Simulation summary

r2SCAN+rVV10 predicts that the reaction Hf(NEtMe)4 → Hf(NEtMe)3* + NEtMe* (Hf(NEtMe)4 = tetrakis(ethylmethylamido)hafnium) on amorphous Al2O3 surface with 7.2 F atoms per nm² (2.22 nm² periodic slab model) (remark: one patch of a glass that a learned potential made; the slab has a lower form) has a Hf–O separation at the saddle point for the bond that forms of 2.15 Å, a N–Al separation at the saddle point for the bond that forms of 1.83 Å, a dTS(Hf–N) of the bond cleaved in the reaction of 2.76 Å, a lower bound for the imaginary normal-mode frequency of the first-order saddle point of 42 cm^-1 and a zero-point correction to the TS energy referenced to the separated reactants of 0.22 eV. rev-vdW-DF2//r2SCAN+rVV10 gives the reaction C6H15Si* + H2O → C6H16OSi + H* at a full inhibitor layer of butyl(dimethylamino)dimethylsilane (bound by SiMe2(nBu)(NMe2) + H* → SiC6H15* + C2H7N; 2.1 per nm²) on amorphous SiO2 with 4.1×10¹⁴ OH/cm² (1.45 nm² periodic slab model) (remark: r2SCAN+rVV10 missed its lab check on layers' densities and losses; one patch of a glass that a learned potential made; the slab has a lower form) a reaction energy before product desorption, relative to the separated reactants of -0.23 eV, a ΔE, separated reactants → separated products of 0.82 eV and a product desorption energy of 1.05 eV. ωB97M-V//r2SCAN+rVV10 predicts that the reaction Ru(dmbd)(CO)2* + H2 → RuH(CO)2(dmbd·H)* on hydroxylated monoclinic ZrO2(-111), with 4.5 bridging OH per nm², carrying the product of Ru(dmbd)(CO)3 → Ru(dmbd)(CO)2* + CO (1.33 nm² cell) (remark: not checked against measurements) has a reaction energy before product desorption, relative to the separated reactants of 0.44 eV. r2SCAN+rVV10 gives the reaction MoOCl3* + H2 → MoHCl3(OH)* on O-MoOCl3*-bearing amorphous Ta2O5 surface with 4.7 OH per nm², made by O-H* + MoOCl4 → O-MoOCl3* + HCl (1.27 nm² periodic slab model) (remark: one patch of a glass that a learned potential made; the precursor's own reaction is doubtful; the slab has a lower form) a H–O separation at the saddle point for the bond that forms of 1.14 Å, a Mo–H separation at the saddle point for the bond that forms of 1.87 Å, a transition-state distance of the cleaved H-H bond of 1.23 Å and a lower bound for the imaginary normal-mode frequency of the first-order saddle point of 1342 cm^-1. transition-state theory on HSE06-D3(BJ)//r2SCAN+rVV10 gives the reaction Si-H* + GeCl4 → Si-Cl* + GeHCl3 on dimerized (100) face of Si0.5Ge0.5 (2×1 reconstruction, every dimer atom singly H-terminated) (surface cell area 1.22 nm², p = 10 Pa) (remark: r2SCAN+rVV10 missed its lab check on sticking probabilities; one random arrangement of the alloy; with estimated vibrations) a base-10 logarithm of the unimolecular rate constant from the adsorbed state in s⁻¹ at 250 °C of -0.1. r2SCAN+rVV10 gives the reaction Si-H* + MoF6 → Si-F* + MoHF5 on H-passivated 4H-SiC(0001) with one H atom per top-layer Si (0.98 nm² periodic slab model) (remark: on the hexagonally stacked one of this polytype's two terraces) a Si–F separation at the saddle point for the bond that forms of 2.16 Å, a Mo–H separation at the saddle point for the bond that forms of 1.91 Å, a dTS(Si–H) of the bond cleaved in the reaction of 1.70 Å, a dTS(Mo–F) of the bond cleaved in the reaction of 2.03 Å, a lower bound for the imaginary normal-mode frequency of the first-order saddle point of 196 cm^-1 and a zero-point correction to the TS energy referenced to the separated reactants of 0.00 eV. transition-state theory on r2SCAN+rVV10 predicts that bis(dimethylamino)dimethylsilane adsorbed on OH-covered wurtzite CoO(0001) (5.7 bridging OH/nm²) as a model for the native oxide on Co (surface cell area 1.40 nm², p = 10 Pa) (remark: not checked against measurements; includes a rearrangement of the surface) has a base-10 logarithm of the equilibrium fractional coverage of the intact adsorbate at 250 °C, without reactions of -8.0. HSE06-D3(BJ)//r2SCAN+rVV10 predicts that the reaction LaCp3 → La(C5H5)2* + C5H5* (LaCp3 = tris(cyclopentadienyl)lanthanum) on amorphous HfO2 with 6.7×10¹⁴ OH/cm² (1.19 nm² periodic slab model) (remark: r2SCAN+rVV10 missed its lab check on barriers; one patch of a glass that a learned potential made) has an activation barrier from the adsorbed state of 0.66 eV and a TS energy relative to separated reactants of -1.18 eV. r2SCAN+rVV10 gives bis(ethylcyclopentadienyl)ruthenium adsorbed on a full inhibitor layer of acetone (bound by acetone → C3H5O* + ½ H2; 3.4 per nm²) on clean (100) surface of TiN (1.78 nm² periodic slab model) (remark: not checked against measurements) a molecular adsorption energy, E(surface + molecule) − E(surface) − E(molecule) of -0.71 eV. r2SCAN+rVV10 predicts that the reaction [C4H9S]* + Ru(PhEt)(Et-chd) → [C4H9S]Ru(PhEt)* + Et-chd (Ru(PhEt)(Et-chd) = (1-ethyl-1,4-cyclohexadiene)(ethylbenzene)ruthenium) at a full inhibitor layer of butanethiol (bound by BuSH → C4H9S* + ½ H2; 6.1 per nm²) on clean Cu(111) (1.48 nm² periodic slab model) (remark: not checked against measurements; from a constrained structure, not a true saddle; its electronic state is in doubt) has a TS energy relative to separated reactants of 7.15 eV and an activation barrier from the adsorbed state of 7.74 eV. transition-state theory on r2SCAN+rVV10 gives MoCl5 adsorbed on a full inhibitor layer of butylphosphonic acid (bound by BuPO3H2 → PC4H10O3* + ½ H2; 5.4 per nm²), less one molecule per cell, on clean Co(0001) (1.47 nm² periodic slab model) (remark: not checked against measurements; each molecule is taken to wait as the bound ion; it binds more strongly between the inhibitors; the adsorbed precursor is ionized, so this holds only at about one per cell; with estimated vibrations) an Arrhenius E_des for intact molecular desorption at 400 °C of 1.34 eV, a log10(ν_des / s⁻¹) for desorption of the intact molecule at 400 °C of 16.8, a lg(k_des/s⁻¹), molecular desorption, T = 250 °C of 3.9, a lg(k_des/s⁻¹), molecular desorption, T = 400 °C of 6.8 and a lg(k_des/s⁻¹), molecular desorption, T = 550 °C of 8.6. r2SCAN+rVV10 gives (tert-butyl)phosphine adsorbed on p(2×2) asymmetric-dimer structure of clean Ge(100) (1.28 nm² periodic slab model) a molecular adsorption energy, E(surface + molecule) − E(surface) − E(molecule) of -1.55 eV. transition-state theory on optB88-vdW//r2SCAN+rVV10 gives the reaction C4H10N* + H2 → BuNH2 + H* at a full inhibitor layer of butylamine (bound by BuNH2 → C4H10N* + ½ H2; 2.5 per nm²) on clean Ru(0001) (surface cell area 1.57 nm², p = 10 Pa) (remark: r2SCAN+rVV10 missed its lab check on layers' densities and losses) an Arrhenius desorption energy E_des of the gaseous product, T = 250 °C of 1.36 eV and a 250 °C desorption rate constant of the gaseous product, as log10(k/s⁻¹) of 5.1. transition-state theory on rev-vdW-DF2//r2SCAN+rVV10 predicts that the reaction [C7H5O2]* + MoCl5 → Cl* + [C7H5O2]MoCl4* at a full inhibitor layer of benzoic acid (bound by PhCOOH → C7H5O2* + ½ H2; 2.0 per nm²) on clean W(110) (surface cell area 1.48 nm², p = 10 Pa) (remark: not checked against measurements; from a constrained structure, not a true saddle; the product can fall back, so it assumes a further step that takes 1 s; with estimated vibrations) has a log₁₀ of the net reaction rate per surface site (s⁻¹) at 250 °C, side reactions ignored of -1.6, a log₁₀ of the net reaction rate per surface site (s⁻¹) at 400 °C, side reactions ignored of -4.3 and a log₁₀ of the net reaction rate per surface site (s⁻¹) at 550 °C, side reactions ignored of -6.0. transition-state theory on rev-vdW-DF2//r2SCAN+rVV10 predicts that the reaction [C6H5N]H* + Ru(EtCp)2 → [C6H5N]Ru(EtCp)* + EtCpH (Ru(EtCp)2 = bis(ethylcyclopentadienyl)ruthenium) at a full inhibitor layer of aniline (bound by aniline → C6H6N* + ½ H2; 3.9 per nm²), less one molecule per cell, on Mo(110) surface covered by half a monolayer of oxygen on triply coordinated sites in a (2×1) pattern (surface cell area 1.82 nm², p = 10 Pa) (remark: not checked against measurements; from a constrained structure, not a true saddle; the final products' energy is unknown; with estimated vibrations) has a log₁₀ of the net reaction rate per surface site (s⁻¹) at 150 °C, side reactions ignored of -48.9, a log₁₀ of the net reaction rate per surface site (s⁻¹) at 250 °C, side reactions ignored of -39.7 and a log₁₀ of the net reaction rate per surface site (s⁻¹) at 350 °C, side reactions ignored of -33.5. r2SCAN+rVV10 predicts that (cyclopentadienyl)tris(dimethylamido)hafnium adsorbed on amorphous Si3N4 with 4.3 NH2 and 4.3 NH per nm² (1.16 nm² cell) (remark: a lower, reacted state exists; one patch of a glass that a learned potential made; the slab has a lower form) has an entropy change upon adsorption within the harmonic approximation, T = 250 °C, p = 1 bar of -217 J/(mol K). HSE06-D3(BJ)//r2SCAN+rVV10 predicts that the reaction O-[C3H9Si]* + MoO2Cl2 → O-MoO2Cl* + [C3H9Si]Cl at a full inhibitor layer of (dimethylamino)trimethylsilane (bound by SiMe3(NMe2) + H* → SiC3H9* + C2H7N; 2.3 per nm²) on hydroxylated rutile SnO2 (110) slab with 4.7 terminal OH/nm² and 4.7 bridging OH/nm² (1.29 nm² periodic slab model) (remark: not checked against measurements; an unconfirmed saddle; sensitive to the slab's thickness) has a TS energy relative to separated reactants of 1.84 eV and an activation barrier from the adsorbed state of 2.30 eV. optB88-vdW//r2SCAN+rVV10 predicts that the reaction O-H* + hexyne → O-(hexyne·H)* (hexyne = 3-hexyne) on Ru(0001) surface covered by disordered RuO2 with 3.8 OH/nm² (Ru native-oxide model) (1.57 nm² periodic slab model) (remark: r2SCAN+rVV10 missed its lab check on barriers; a structure isn't fully relaxed; its electronic state is in doubt; one patch of a glass that a learned potential made; other bonds change too; the path was followed in a higher electronic state) has an activation barrier from the adsorbed state of 1.60 eV, a TS energy relative to separated reactants of 0.37 eV and a largest barrier from a minimum on the path itself of 1.64 eV.